Relaxed structures from a DFT study of the reaction O-H* + TiCl4 → O-TiCl3* + HCl (first ligand exchange) on hydroxylated monoclinic HfO2(-111), with 2.3 terminal OH, 2.3 bridging OH and 2.3 H2O per nm²

They can include metastable forms, forms that only their symmetry keeps from distorting, and reference structures, such as a clean host or a free molecule. Many lattices were held, and may come from another functional. Learned potentials proposed many of the starting structures, and made any amorphous part.

A slab (4 Cl, 24 H, 36 Hf, 84 O and 1 Ti atoms), relaxed in r2SCAN+rVV10 with the first 54 atoms held:
149
Lattice="11.8704 0 0 -4.9449 11.0328 0 0 0 27.5" pbc="T T F"
H 5.781 0.335 6.001
H 0.175 4.016 6.001
H 6.436 7.677 6
H 2.74 1.61 6.149
H 3.403 8.965 6.148
O 3.085 2.509 6.249
H 2.27 3.106 6.204
H 9.008 5.277 6.155
H 8.532 6.772 6.205
O 3.746 9.864 6.249
H 2.931 10.46 6.204
O -2.521 6.178 6.25
O 6.57 0.337 6.549
O 7.226 7.679 6.548
O 0.965 4.016 6.55
H 7.351 2.435 6.778
H 1.745 6.111 6.779
H -3.86 9.795 6.774
O 7.866 3.129 7.224
O 2.26 6.805 7.224
O -3.345 10.486 7.223
O 10.631 0.476 7.784
O 5.025 4.154 7.785
O -0.58 7.831 7.784
O 4.208 0.469 7.934
O -1.397 4.146 7.936
O 4.867 7.824 7.935
Hf 9.511 2.274 8.338
Hf 3.906 5.952 8.338
Hf -1.699 9.63 8.337
Hf 3.778 2.548 8.42
Hf -1.828 6.225 8.42
Hf 4.438 9.903 8.42
O 8.237 0.675 8.486
O 2.632 4.353 8.487
O -2.974 8.031 8.483
Hf 6.253 0.118 8.597
O 1.75 1.951 8.561
Hf 0.649 3.796 8.598
O 8.016 5.628 8.565
Hf 6.913 7.473 8.598
O 2.41 9.307 8.561
Hf 0.501 0.396 8.899
Hf 6.766 4.074 8.9
Hf 1.161 7.751 8.899
O 5.815 2.093 9.198
O 0.21 5.771 9.199
O 6.476 9.449 9.198
O -0.583 2.231 9.48
O 5.682 5.909 9.48
O 0.077 9.586 9.479
O 8.479 3.11 9.806
O 2.873 6.789 9.806
O -2.731 10.466 9.805
O 4.415 10.222 10.446
O 3.734 2.846 10.463
O -1.855 6.55 10.45
O 6.615 0.183 10.837
O 1.017 3.841 10.834
O 7.285 7.531 10.843
O 0.209 0.299 11.018
O 6.467 3.968 11.02
O 0.856 7.64 11.028
Hf -0.138 5.67 11.349
Hf 5.453 2.002 11.352
Hf 6.131 9.357 11.353
O -1.41 4.086 11.538
O 4.205 0.412 11.587
Hf -0.272 2.299 11.606
Hf 5.993 5.981 11.616
O 4.865 7.771 11.56
Hf 0.4 9.655 11.644
O 9.642 1.696 11.845
Hf 8.511 3.507 11.798
O 4.043 5.354 11.812
Hf 2.905 7.163 11.798
Hf -2.688 10.859 11.82
O -1.548 9.043 11.881
Hf 8.394 0.097 12.019
Hf -2.817 7.451 12.036
Hf 2.786 3.774 12.052
O 2.444 9.173 12.335
O 1.746 1.816 12.401
O 8.019 5.495 12.374
O 7.219 1.953 12.591
O 1.639 5.592 12.576
O -3.951 9.327 12.569
O -1.161 6.472 12.933
O 5.156 10.257 12.917
O 4.507 2.908 12.954
O -0.236 2.752 13.618
O 6.022 6.355 13.626
O 0.465 10.072 13.652
O 8.808 3.578 13.918
O 3.287 7.241 13.889
O 2.634 0.006 14.033
O 8.037 0.012 14.152
O 2.439 3.674 14.217
O -3.189 7.366 14.171
Hf 1.43 1.753 14.531
Hf 7.744 5.421 14.51
O 0.832 7.488 14.46
Hf 2.181 9.018 14.466
O 0.208 0.169 14.703
Hf 7.568 1.983 14.71
Hf 2.007 5.716 14.773
Hf -3.603 9.362 14.774
O 6.496 3.834 14.881
Hf -1.109 6.929 14.943
O 6.298 8.794 14.911
Hf 5.126 10.611 14.948
O 5.565 1.44 15.015
Hf 4.489 3.311 14.987
Hf -1.297 3.548 15.101
Hf 4.999 7.221 15.114
O 0.09 5.112 15.154
Hf -0.561 10.81 15.204
O 4.065 5.297 15.409
O -1.567 8.95 15.351
O 9.534 1.678 15.456
O -2.38 5.319 15.609
O 3.931 9.02 15.578
O 3.085 1.753 15.937
O 1.164 9.834 16.073
O 0.218 2.533 16.159
O 6.666 6.36 16.181
O 2.136 6.82 16.549
H 7.19 7.029 16.653
H 0.706 3.05 16.828
O -3.887 9.262 16.816
O 7.266 1.867 16.932
H 1.527 10.013 16.943
H 0.661 7.035 16.984
O -0.353 7.172 17.04
O 4.875 3.062 17.145
H 6.656 10.088 17.128
O 5.826 10.679 17.069
H 6.385 2.239 17.209
H 2.638 6.386 17.25
H 11.115 0.536 17.255
H -0.474 8.103 17.272
H -3.156 9.445 17.417
H 7.938 2.036 17.6
H 5.064 3.863 17.651
Cl -0.742 10.847 17.842
Ti 3.242 2.05 17.886
Cl 2.143 4.107 17.91
Cl 1.351 1.069 18.679
Cl 4.259 2.356 19.885

A slab (4 Cl, 24 H, 36 Hf, 84 O and 1 Ti atoms), relaxed in r2SCAN+rVV10 with the first 54 atoms held:
149
Lattice="11.8704 0 0 -4.9449 11.0328 0 0 0 27.5" pbc="T T F"
H 5.781 0.335 6.001
H 0.175 4.016 6.001
H 6.436 7.677 6
H 2.74 1.61 6.149
H 3.403 8.965 6.148
O 3.085 2.509 6.249
H 2.27 3.106 6.204
H 9.008 5.277 6.155
H 8.532 6.772 6.205
O 3.746 9.864 6.249
H 2.931 10.46 6.204
O -2.521 6.178 6.25
O 6.57 0.337 6.549
O 7.226 7.679 6.548
O 0.965 4.016 6.55
H 7.351 2.435 6.778
H 1.745 6.111 6.779
H -3.86 9.795 6.774
O 7.866 3.129 7.224
O 2.26 6.805 7.224
O -3.345 10.486 7.223
O 10.631 0.476 7.784
O 5.025 4.154 7.785
O -0.58 7.831 7.784
O 4.208 0.469 7.934
O -1.397 4.146 7.936
O 4.867 7.824 7.935
Hf 9.511 2.274 8.338
Hf 3.906 5.952 8.338
Hf -1.699 9.63 8.337
Hf 3.778 2.548 8.42
Hf -1.828 6.225 8.42
Hf 4.438 9.903 8.42
O 8.237 0.675 8.486
O 2.632 4.353 8.487
O -2.974 8.031 8.483
Hf 6.253 0.118 8.597
O 1.75 1.951 8.561
Hf 0.649 3.796 8.598
O 8.016 5.628 8.565
Hf 6.913 7.473 8.598
O 2.41 9.307 8.561
Hf 0.501 0.396 8.899
Hf 6.766 4.074 8.9
Hf 1.161 7.751 8.899
O 5.815 2.093 9.198
O 0.21 5.771 9.199
O 6.476 9.449 9.198
O -0.583 2.231 9.48
O 5.682 5.909 9.48
O 0.077 9.586 9.479
O 8.479 3.11 9.806
O 2.873 6.789 9.806
O -2.731 10.466 9.805
O -1.857 6.544 10.447
O 4.409 10.21 10.448
O 3.735 2.843 10.456
O 6.617 0.181 10.83
O 1.013 3.829 10.831
O 7.28 7.538 10.846
O 0.203 0.291 11.014
O 6.465 3.964 11.029
O 0.86 7.645 11.024
Hf 5.463 1.995 11.337
Hf -0.141 5.673 11.345
Hf 6.131 9.353 11.355
O 4.208 0.41 11.583
Hf -0.276 2.288 11.603
O -1.405 4.086 11.577
O 4.864 7.769 11.572
Hf 0.397 9.654 11.627
Hf 5.995 5.991 11.658
O 9.63 1.689 11.819
Hf 8.505 3.501 11.798
O 4.047 5.346 11.828
Hf 2.917 7.161 11.812
Hf -2.69 10.85 11.814
O -1.55 9.052 11.861
Hf 8.393 0.094 12.018
Hf 2.779 3.765 12.031
Hf -2.817 7.461 12.034
O 2.425 9.174 12.342
O 1.752 1.8 12.386
O 8.043 5.495 12.352
O 1.643 5.596 12.546
O 7.204 1.941 12.606
O -3.953 9.329 12.576
O 4.498 2.869 12.936
O -1.114 6.556 12.912
O 5.145 10.253 12.919
O -0.254 2.651 13.618
O 6.049 6.373 13.659
O 0.446 10.065 13.66
O 8.803 3.554 13.912
O 3.264 7.276 13.939
O -2.31 11.025 14.043
O 8.017 0.016 14.154
O 2.409 3.617 14.19
O -3.166 7.36 14.156
Hf 1.426 1.727 14.509
Hf 7.752 5.415 14.488
Hf 2.181 9.039 14.469
O 0.196 0.164 14.682
Hf 7.559 1.971 14.732
Hf 2 5.665 14.742
O 0.882 7.476 14.676
Hf -3.62 9.344 14.799
Hf 4.498 3.334 14.918
O 6.492 3.8 14.85
O 0.023 5.06 14.906
Hf -1.119 6.89 14.942
Hf 5.122 10.601 14.949
O 6.286 8.806 14.966
Hf -1.306 3.532 15.072
O 5.57 1.439 15.199
O 4.057 5.293 15.166
Hf -0.578 10.751 15.209
Hf 4.994 7.227 15.264
O 9.555 1.656 15.444
O -1.561 8.917 15.37
O 9.496 5.29 15.608
O 3.89 9.056 15.599
O 3.137 1.709 15.963
O 6.783 6.32 16.08
O 1.129 9.812 16.141
O 0.279 2.584 16.188
H 0.782 3.19 16.756
O 1.76 5.617 16.78
O -3.84 9.563 16.814
H 1.569 10.132 16.934
O 7.558 1.895 16.983
H 6.966 6.361 17.021
H 11.109 0.712 17.1
O 4.399 3.591 17.106
H 0.472 6.393 17.092
O -0.41 6.928 17.069
H 6.696 10.27 17.148
O 5.839 10.83 17.074
H 2.527 5.871 17.321
H -0.163 7.843 17.268
H 8.419 1.709 17.377
H -3.087 9.608 17.412
H 4.594 4.468 17.498
Ti 3.672 2.006 17.743
H 6.868 1.968 17.681
Cl 4.472 6.857 17.754
Cl -1.086 10.676 17.896
Cl 1.932 2.535 18.949
Cl 5.449 1.99 19.252

A slab (4 Cl, 24 H, 36 Hf, 84 O and 1 Ti atoms), relaxed in r2SCAN+rVV10 with the first 54 atoms held:
149
Lattice="11.8704 0 0 -4.9449 11.0328 0 0 0 27.5" pbc="T T F"
H 5.781 0.335 6.001
H 0.175 4.016 6.001
H 6.436 7.677 6
H 2.74 1.61 6.149
H 3.403 8.965 6.148
O 3.085 2.509 6.249
H 2.27 3.106 6.204
H 9.008 5.277 6.155
H 8.532 6.772 6.205
O 3.746 9.864 6.249
H 2.931 10.46 6.204
O -2.521 6.178 6.25
O 6.57 0.337 6.549
O 7.226 7.679 6.548
O 0.965 4.016 6.55
H 7.351 2.435 6.778
H 1.745 6.111 6.779
H -3.86 9.795 6.774
O 7.866 3.129 7.224
O 2.26 6.805 7.224
O -3.345 10.486 7.223
O 10.631 0.476 7.784
O 5.025 4.154 7.785
O -0.58 7.831 7.784
O 4.208 0.469 7.934
O -1.397 4.146 7.936
O 4.867 7.824 7.935
Hf 9.511 2.274 8.338
Hf 3.906 5.952 8.338
Hf -1.699 9.63 8.337
Hf 3.778 2.548 8.42
Hf -1.828 6.225 8.42
Hf 4.438 9.903 8.42
O 8.237 0.675 8.486
O 2.632 4.353 8.487
O -2.974 8.031 8.483
Hf 6.253 0.118 8.597
O 1.75 1.951 8.561
Hf 0.649 3.796 8.598
O 8.016 5.628 8.565
Hf 6.913 7.473 8.598
O 2.41 9.307 8.561
Hf 0.501 0.396 8.899
Hf 6.766 4.074 8.9
Hf 1.161 7.751 8.899
O 5.815 2.093 9.198
O 0.21 5.771 9.199
O 6.476 9.449 9.198
O -0.583 2.231 9.48
O 5.682 5.909 9.48
O 0.077 9.586 9.479
O 8.479 3.11 9.806
O 2.873 6.789 9.806
O -2.731 10.466 9.805
O 3.735 2.839 10.45
O -1.857 6.549 10.446
O 4.41 10.208 10.451
O 6.62 0.178 10.83
O 1.009 3.826 10.831
O 7.28 7.544 10.849
O 0.202 0.292 11.013
O 6.463 3.962 11.03
O 0.86 7.649 11.021
Hf 5.467 1.99 11.331
Hf -0.144 5.676 11.344
Hf 6.131 9.356 11.358
O 4.208 0.406 11.572
Hf -0.279 2.287 11.613
O -1.402 4.086 11.578
O 4.863 7.769 11.57
Hf 0.399 9.653 11.624
Hf 5.995 5.99 11.658
O 9.631 1.688 11.815
Hf 8.507 3.502 11.796
O 4.049 5.34 11.838
Hf 2.917 7.161 11.811
Hf -2.689 10.858 11.813
O -1.548 9.059 11.87
Hf 8.396 0.092 12.022
Hf 2.772 3.762 12.017
Hf -2.817 7.47 12.032
O 8.046 5.498 12.343
O 2.427 9.17 12.347
O 1.739 1.799 12.392
O 1.639 5.602 12.537
O 7.215 1.936 12.596
O -3.95 9.341 12.582
O 4.473 2.823 12.923
O -1.115 6.564 12.906
O 5.154 10.262 12.927
O -0.27 2.632 13.642
O 6.043 6.384 13.653
O 0.459 10.082 13.659
O 8.836 3.555 13.911
O 3.265 7.268 13.942
O 2.643 0.022 14.071
O 8.015 0.021 14.155
O 2.401 3.632 14.157
O -3.172 7.364 14.152
Hf 1.429 1.746 14.528
Hf 7.757 5.418 14.47
Hf 2.183 9.038 14.474
O 0.213 0.165 14.742
Hf 7.579 1.992 14.715
O 6.467 3.813 14.651
Hf 1.988 5.662 14.736
O 0.882 7.476 14.672
Hf -3.62 9.346 14.808
Hf 4.501 3.347 14.879
O 0.013 5.056 14.893
Hf -1.124 6.892 14.934
O 6.286 8.795 14.961
Hf 5.122 10.604 14.963
Hf -1.31 3.528 15.108
O 4.036 5.278 15.196
Hf -0.563 10.761 15.202
O 5.624 1.443 15.272
Hf 4.993 7.225 15.26
O -1.554 8.927 15.349
O 9.533 1.629 15.474
O -2.374 5.303 15.6
O 3.889 9.054 15.593
O 3.192 1.838 15.958
O 6.754 6.251 16.084
O 0.312 2.612 16.208
O 1.118 9.795 16.153
H 0.825 3.24 16.745
O 7.583 2.826 16.845
O 1.739 5.584 16.776
O -3.875 9.393 16.832
H 7.068 6.496 16.959
H 1.532 10.084 16.972
H 6.705 3.169 17.115
O 4.824 3.588 17.082
H 0.455 6.387 17.09
O -0.412 6.942 17.062
O 5.816 10.719 17.097
H 11.061 0.6 17.218
H -0.139 7.854 17.238
H 6.668 10.155 17.157
H 2.505 5.842 17.317
H 4.716 4.523 17.376
H -3.121 9.498 17.42
H 7.905 2.293 17.584
Ti 3.895 2.059 17.706
Cl 4.444 6.868 17.743
Cl -1.21 10.717 17.826
Cl 2.267 2.833 18.926
Cl 5.645 1.741 19.168

A slab (4 Cl, 24 H, 36 Hf, 84 O and 1 Ti atoms), relaxed in r2SCAN+rVV10 with the first 54 atoms held:
149
Lattice="11.8704 0 0 -4.9449 11.0328 0 0 0 27.5" pbc="T T F"
H 5.781 0.335 6.001
H 0.175 4.016 6.001
H 6.436 7.677 6
H 2.74 1.61 6.149
H 3.403 8.965 6.148
O 3.085 2.509 6.249
H 2.27 3.106 6.204
H 9.008 5.277 6.155
H 8.532 6.772 6.205
O 3.746 9.864 6.249
H 2.931 10.46 6.204
O -2.521 6.178 6.25
O 6.57 0.337 6.549
O 7.226 7.679 6.548
O 0.965 4.016 6.55
H 7.351 2.435 6.778
H 1.745 6.111 6.779
H -3.86 9.795 6.774
O 7.866 3.129 7.224
O 2.26 6.805 7.224
O -3.345 10.486 7.223
O 10.631 0.476 7.784
O 5.025 4.154 7.785
O -0.58 7.831 7.784
O 4.208 0.469 7.934
O -1.397 4.146 7.936
O 4.867 7.824 7.935
Hf 9.511 2.274 8.338
Hf 3.906 5.952 8.338
Hf -1.699 9.63 8.337
Hf 3.778 2.548 8.42
Hf -1.828 6.225 8.42
Hf 4.438 9.903 8.42
O 8.237 0.675 8.486
O 2.632 4.353 8.487
O -2.974 8.031 8.483
Hf 6.253 0.118 8.597
O 1.75 1.951 8.561
Hf 0.649 3.796 8.598
O 8.016 5.628 8.565
Hf 6.913 7.473 8.598
O 2.41 9.307 8.561
Hf 0.501 0.396 8.899
Hf 6.766 4.074 8.9
Hf 1.161 7.751 8.899
O 5.815 2.093 9.198
O 0.21 5.771 9.199
O 6.476 9.449 9.198
O -0.583 2.231 9.48
O 5.682 5.909 9.48
O 0.077 9.586 9.479
O 8.479 3.11 9.806
O 2.873 6.789 9.806
O -2.731 10.466 9.805
O -1.861 6.537 10.445
O 3.737 2.844 10.456
O 4.409 10.212 10.453
O 6.618 0.18 10.837
O 1.011 3.827 10.835
O 7.28 7.538 10.84
O 0.207 0.296 11.017
O 6.463 3.959 11.025
O 0.86 7.649 11.023
Hf 5.459 1.995 11.347
Hf -0.138 5.672 11.345
Hf 6.127 9.356 11.356
O 4.205 0.408 11.575
Hf -0.274 2.291 11.622
O -1.399 4.085 11.588
Hf 5.996 5.979 11.622
O 4.863 7.771 11.567
Hf 0.397 9.656 11.635
O 9.634 1.687 11.816
Hf 8.512 3.495 11.801
O 4.047 5.346 11.829
Hf 2.909 7.163 11.806
Hf -2.69 10.86 11.814
O -1.554 9.055 11.858
Hf 8.393 0.093 12.029
Hf 2.78 3.766 12.035
Hf -2.816 7.462 12.023
O 1.744 1.808 12.403
O 8.036 5.489 12.352
O 2.431 9.172 12.354
O 1.637 5.603 12.544
O 7.221 1.938 12.605
O -3.955 9.332 12.574
O 4.481 2.843 12.945
O -1.12 6.56 12.902
O 5.164 10.278 12.929
O 6.025 6.373 13.613
O -0.266 2.624 13.657
O 0.455 10.076 13.66
O 8.84 3.55 13.922
O 3.255 7.262 13.92
O -2.321 11.029 14.032
O -3.194 7.347 14.14
O 8.029 0.004 14.171
O 2.416 3.661 14.184
Hf 1.453 1.74 14.541
Hf 7.756 5.412 14.48
Hf 2.167 9.044 14.485
Hf 7.585 1.989 14.728
O 6.469 3.834 14.699
O 0.873 7.481 14.663
O 0.233 0.15 14.814
Hf 1.98 5.675 14.76
Hf -3.609 9.336 14.774
Hf 4.497 3.351 14.941
O 0.012 5.062 14.911
Hf -1.134 6.897 14.928
O 6.274 8.788 14.877
Hf 5.126 10.589 14.967
Hf -1.299 3.519 15.124
Hf 5.01 7.212 15.136
O 5.644 1.424 15.205
Hf -0.588 10.799 15.205
O 4.033 5.322 15.301
O -1.568 8.924 15.295
O 9.546 1.608 15.484
O 9.49 5.305 15.598
O 3.896 8.998 15.626
O 3.21 1.781 15.873
O 6.731 6.328 16.105
O 0.318 2.593 16.211
O 1.097 9.815 16.15
H 7.229 6.973 16.637
O 1.713 5.728 16.792
O -3.945 9.044 16.796
O 7.551 2.789 16.857
H 0.825 3.118 16.851
H 1.46 10.111 16.99
H 6.656 3.133 17.089
O 4.828 3.453 17.082
H 0.42 6.487 17.111
O -0.472 6.998 17.062
H 6.644 9.965 17.143
O 5.836 10.585 17.116
H -0.262 7.925 17.247
H 11.138 0.438 17.277
H 2.444 5.804 17.416
H -3.184 9.172 17.376
H 7.817 2.234 17.603
Ti 3.955 2.08 17.69
H 4.753 5.235 17.691
Cl -1.365 10.66 17.733
Cl 4.539 6.457 18.141
Cl 2.281 2.914 18.883
Cl 5.682 1.514 19.118

A slab (4 Cl, 24 H, 36 Hf, 84 O and 1 Ti atoms), relaxed in r2SCAN+rVV10 with the first 54 atoms held:
149
Lattice="11.8704 0 0 -4.9449 11.0328 0 0 0 27.5" pbc="T T F"
H 5.781 0.335 6.001
H 0.175 4.016 6.001
H 6.436 7.677 6
H 2.74 1.61 6.149
H 3.403 8.965 6.148
O 3.085 2.509 6.249
H 2.27 3.106 6.204
H 9.008 5.277 6.155
H 8.532 6.772 6.205
O 3.746 9.864 6.249
H 2.931 10.46 6.204
O -2.521 6.178 6.25
O 6.57 0.337 6.549
O 7.226 7.679 6.548
O 0.965 4.016 6.55
H 7.351 2.435 6.778
H 1.745 6.111 6.779
H -3.86 9.795 6.774
O 7.866 3.129 7.224
O 2.26 6.805 7.224
O -3.345 10.486 7.223
O 10.631 0.476 7.784
O 5.025 4.154 7.785
O -0.58 7.831 7.784
O 4.208 0.469 7.934
O -1.397 4.146 7.936
O 4.867 7.824 7.935
Hf 9.511 2.274 8.338
Hf 3.906 5.952 8.338
Hf -1.699 9.63 8.337
Hf 3.778 2.548 8.42
Hf -1.828 6.225 8.42
Hf 4.438 9.903 8.42
O 8.237 0.675 8.486
O 2.632 4.353 8.487
O -2.974 8.031 8.483
Hf 6.253 0.118 8.597
O 1.75 1.951 8.561
Hf 0.649 3.796 8.598
O 8.016 5.628 8.565
Hf 6.913 7.473 8.598
O 2.41 9.307 8.561
Hf 0.501 0.396 8.899
Hf 6.766 4.074 8.9
Hf 1.161 7.751 8.899
O 5.815 2.093 9.198
O 0.21 5.771 9.199
O 6.476 9.449 9.198
O -0.583 2.231 9.48
O 5.682 5.909 9.48
O 0.077 9.586 9.479
O 8.479 3.11 9.806
O 2.873 6.789 9.806
O -2.731 10.466 9.805
O 4.416 10.223 10.446
O 3.734 2.848 10.462
O -1.854 6.552 10.45
O 6.614 0.184 10.838
O 1.016 3.841 10.835
O 7.286 7.532 10.842
O 0.209 0.3 11.018
O 6.467 3.968 11.02
O 0.856 7.639 11.028
Hf -0.138 5.671 11.349
Hf 5.453 2.001 11.352
Hf 6.131 9.356 11.352
O -1.41 4.086 11.537
O 4.204 0.411 11.583
Hf -0.272 2.3 11.608
Hf 5.993 5.982 11.616
O 4.864 7.771 11.555
Hf 0.4 9.656 11.645
O 9.643 1.696 11.847
Hf 8.512 3.508 11.798
O 4.044 5.353 11.817
Hf 2.905 7.163 11.797
Hf -2.689 10.86 11.821
O -1.546 9.044 11.887
Hf 8.393 0.098 12.019
Hf -2.818 7.453 12.036
Hf 2.785 3.773 12.052
O 2.442 9.173 12.335
O 1.745 1.816 12.401
O 8.021 5.497 12.374
O 7.219 1.955 12.589
O 1.638 5.593 12.578
O -3.951 9.328 12.568
O -1.161 6.472 12.931
O 5.155 10.254 12.915
O 4.498 2.895 12.953
O -0.235 2.757 13.621
O 6.026 6.37 13.621
O 0.472 10.084 13.656
O 8.812 3.579 13.921
O 3.287 7.244 13.889
O 2.64 0.009 14.035
O 8.033 0.014 14.149
O 2.44 3.677 14.218
O -3.185 7.371 14.171
Hf 1.432 1.755 14.531
Hf 7.745 5.424 14.508
O 0.831 7.49 14.459
Hf 2.185 9.02 14.465
O 0.212 0.171 14.695
Hf 7.573 1.992 14.707
O 6.481 3.844 14.832
Hf 2.006 5.719 14.773
Hf -3.598 9.365 14.778
Hf -1.109 6.93 14.939
O 6.306 8.795 14.92
Hf 5.129 10.613 14.943
O 5.578 1.446 15.039
Hf 4.489 3.316 14.982
Hf -1.298 3.546 15.108
Hf 5.002 7.224 15.111
O 0.091 5.111 15.155
Hf -0.557 10.814 15.208
O 9.544 1.657 15.435
O 4.061 5.304 15.409
O -1.561 8.953 15.357
O -2.377 5.324 15.601
O 3.934 9.02 15.577
O 3.089 1.752 15.939
O 1.184 9.858 16.069
O 0.218 2.528 16.162
O 6.664 6.353 16.179
O 2.124 6.838 16.551
H 7.188 7.013 16.66
H 0.704 3.044 16.833
O -3.88 9.284 16.82
O 7.376 2.232 16.928
H 0.648 7.036 16.989
O -0.37 7.15 17.046
H 1.432 9.789 16.993
O 4.871 3.091 17.141
H 6.658 10.107 17.13
O 5.828 10.697 17.067
H 11.118 0.557 17.234
H 6.44 2.412 17.214
H 2.63 6.408 17.251
H -0.527 8.067 17.308
H -3.151 9.476 17.42
H 7.861 1.74 17.597
H 5.035 3.904 17.638
Cl -0.736 10.846 17.847
Ti 3.25 2.06 17.883
Cl 2.145 4.115 17.903
Cl 1.36 1.082 18.68
Cl 4.27 2.359 19.88

A slab (4 Cl, 24 H, 36 Hf, 84 O and 1 Ti atoms), relaxed in r2SCAN+rVV10 with the first 54 atoms held:
149
Lattice="11.8704 0 0 -4.9449 11.0328 0 0 0 27.5" pbc="T T F"
H 5.781 0.335 6.001
H 0.175 4.016 6.001
H 6.436 7.677 6
H 2.74 1.61 6.149
H 3.403 8.965 6.148
O 3.085 2.509 6.249
H 2.27 3.106 6.204
H 9.008 5.277 6.155
H 8.532 6.772 6.205
O 3.746 9.864 6.249
H 2.931 10.46 6.204
O -2.521 6.178 6.25
O 6.57 0.337 6.549
O 7.226 7.679 6.548
O 0.965 4.016 6.55
H 7.351 2.435 6.778
H 1.745 6.111 6.779
H -3.86 9.795 6.774
O 7.866 3.129 7.224
O 2.26 6.805 7.224
O -3.345 10.486 7.223
O 10.631 0.476 7.784
O 5.025 4.154 7.785
O -0.58 7.831 7.784
O 4.208 0.469 7.934
O -1.397 4.146 7.936
O 4.867 7.824 7.935
Hf 9.511 2.274 8.338
Hf 3.906 5.952 8.338
Hf -1.699 9.63 8.337
Hf 3.778 2.548 8.42
Hf -1.828 6.225 8.42
Hf 4.438 9.903 8.42
O 8.237 0.675 8.486
O 2.632 4.353 8.487
O -2.974 8.031 8.483
Hf 6.253 0.118 8.597
O 1.75 1.951 8.561
Hf 0.649 3.796 8.598
O 8.016 5.628 8.565
Hf 6.913 7.473 8.598
O 2.41 9.307 8.561
Hf 0.501 0.396 8.899
Hf 6.766 4.074 8.9
Hf 1.161 7.751 8.899
O 5.815 2.093 9.198
O 0.21 5.771 9.199
O 6.476 9.449 9.198
O -0.583 2.231 9.48
O 5.682 5.909 9.48
O 0.077 9.586 9.479
O 8.479 3.11 9.806
O 2.873 6.789 9.806
O -2.731 10.466 9.805
O 4.415 10.219 10.449
O 3.733 2.843 10.464
O -1.855 6.549 10.45
O 6.614 0.183 10.838
O 1.017 3.84 10.835
O 7.284 7.533 10.844
O 0.208 0.299 11.018
O 6.467 3.966 11.02
O 0.856 7.639 11.028
Hf -0.138 5.67 11.349
Hf 5.452 2.001 11.354
Hf 6.13 9.356 11.356
O -1.408 4.085 11.541
O 4.204 0.412 11.59
Hf -0.271 2.298 11.606
Hf 5.993 5.979 11.614
O 4.865 7.771 11.567
Hf 0.399 9.654 11.645
O 9.641 1.694 11.84
Hf 8.512 3.506 11.798
O 4.041 5.354 11.809
Hf 2.904 7.162 11.797
Hf -2.689 10.86 11.821
O -1.55 9.043 11.881
Hf 8.393 0.096 12.02
Hf -2.818 7.451 12.037
Hf 2.786 3.771 12.055
O 2.442 9.172 12.337
O 1.743 1.814 12.406
O 8.021 5.495 12.371
O 7.22 1.951 12.59
O 1.638 5.593 12.577
O -3.953 9.332 12.572
O -1.161 6.476 12.93
O 5.16 10.264 12.923
O 4.508 2.908 12.956
O -0.244 2.735 13.621
O 6.018 6.335 13.623
O 0.459 10.069 13.653
O 8.807 3.579 13.916
O 3.285 7.244 13.89
O 2.619 0.001 14.035
O 8.034 0.005 14.153
O 2.438 3.672 14.217
O -3.19 7.361 14.171
Hf 1.427 1.754 14.544
Hf 7.746 5.414 14.507
O 0.831 7.491 14.462
Hf 2.179 9.02 14.468
Hf 7.569 1.981 14.707
O 0.202 0.164 14.776
Hf 2.004 5.715 14.77
Hf -3.607 9.358 14.776
O 6.497 3.829 14.888
Hf -1.111 6.927 14.941
O 6.297 8.776 14.881
O 5.567 1.433 15.013
Hf 4.489 3.306 14.993
Hf 5.131 10.618 14.953
Hf -1.295 3.544 15.107
O 0.084 5.12 15.139
Hf 4.999 7.213 15.102
Hf -0.569 10.812 15.203
O 9.533 1.672 15.441
O 4.064 5.293 15.408
O -1.575 8.95 15.355
O -2.381 5.316 15.611
O 3.926 9.018 15.597
O 3.092 1.748 15.933
O 0.246 2.576 16.138
O 1.156 9.832 16.073
O 6.664 6.36 16.182
O 2.133 6.809 16.554
H 7.196 7.032 16.639
O -3.896 9.263 16.825
O 7.276 1.858 16.933
H 0.711 3.049 16.852
H 1.502 10.041 16.943
H 0.656 7.031 16.984
O -0.357 7.171 17.039
O 4.889 3.049 17.147
H 6.677 10.049 17.135
O 5.745 10.485 17.111
H 6.396 2.242 17.204
H 2.624 6.351 17.246
H -0.476 8.104 17.264
H -3.162 9.468 17.417
H 7.962 2.079 17.572
H 5.164 9.89 17.598
H 5.07 3.852 17.652
Cl -0.745 10.832 17.843
Ti 3.24 2.038 17.895
Cl 2.172 4.112 17.933
Cl 1.349 1.072 18.637
Cl 4.265 2.331 19.893
